When α-NaAlO2 is calculated with DFT-LDA, the calculated E_gap is 4.60 eV.
When CdSnS2 in R3m, rhombohedral is calculated with r²SCAN, the electron effective mass m* is 0.45 m₀.
When Rh2Co3Cu3Al8 in Pmm2, orthorhombic is calculated with GGA-PBEsol, the formation energy from the elements is -0.59 eV per atom.
When ordered Hf0.5Zr0.5 in P-6m2, hexagonal (biaxial ε∥ = +3%, (0001) plane) is calculated with DFT-LDA (remark: without LO-TO splitting), the highest Γ-point phonon frequency is 151 cm⁻¹.
When ordered Hg0.5Zn0.5S0.5Te0.5 in R3m, rhombohedral (at a pressure of 6 GPa) is calculated with Stillinger-Weber (force field) (remark: without LO-TO splitting), the highest Γ-point phonon frequency is 426 cm⁻¹.
When ZrGe2O6 in C222, orthorhombic is calculated with rigid-ion Morse (force field) (remark: without LO-TO splitting), the highest Γ-point phonon frequency is 1058 cm⁻¹.
We ran r²SCAN on Na2Ti8CrO19 in C2/m and found that its magnetization M is 0.07 μ_B/atom.
We ran PET-OMat-S (machine-learned potential) on Zr6BSn2 in P-62m and found that its lowest optical phonon frequency at Γ (imaginary shown as negative) is 95.05 cm⁻¹.
When a freestanding sheet of MoReS4 (strained +1.5% along both in-plane axes) is calculated with DFT-LDA, the DOS within ~0.2 eV of EF is 0.540 states/eV per atom, the E_strained − E_unstrained is 5.210 meV per atom and the mean in-plane 2D stress (positive = tensile) is 1.637 N/m.
We ran GGA-PBEsol on CdSnPSb in R3m, rhombohedral and found that its atomic volume is 29.9 Å3/atom.
When ScMg2TaO6 in Fm-3m, cubic is calculated with DFT-LDA, the electron effective mass m* is 0.27 m₀.
We ran GGA-PBEsol on Sr2HfPbO6 in I4/m, tetragonal and found that its atomic volume is 14.0 Å3/atom.